Simulation summary

formula & symmetry & method & remark & formation enthalpy [eV per atom] \\
\hline
B$_{4}$AlN$_{2}$As$_{3}$ & R3m, rhombohedral & PET-OMAD-S (machine-learned potential) & - & -0.23 \\
Cd$_{2}$GaPN$_{4}$ & Pmn2$_{1}$, orthorhombic & PET-OMat-S (machine-learned potential) & - & -0.20 \\
Cu2CdGeS2Te2 & Fmm2 & SCAN+rVV10 & - & -0.30 \\
MgZnHg2S4 & I-42m & PET-OMAD-S (machine-learned potential) & - & -0.65 \\
SrCa3Zn2 & P4mm & DFT-HSE06 & - & -0.12 \\
Ag$_{2}$CaSiTe$_{4}$ & I$\bar{4}$2m, tetragonal & DFT-r2SCAN & - & -0.50 \\
BaAuInGa$_{2}$ & Imm2, orthorhombic & DFT-PBEsol & - & -0.54 \\
Y$_{2}$CuSn & P4/mmm, tetragonal & GAM & doubtful: it relaxed to a cell whose proportions differ from the given one's by over 8% & -0.33 \\
TaNbMo2C3 & R3m & DFT-HSE06 & - & -0.27 \\
RbNaZn$_{2}$Sb$_{2}$ & P$\bar{3}$m1, trigonal & GAM & - & -0.18 \\
Ti$_{3}$Zn$_{2}$In & Cmmm, orthorhombic & r2SCAN+D3(BJ) & - & -0.27 \\
Sr2MnPbTe4 & P2/m & optB88-vdW & doubtful: it includes the strain energy of another functional's geometry & -0.95 \\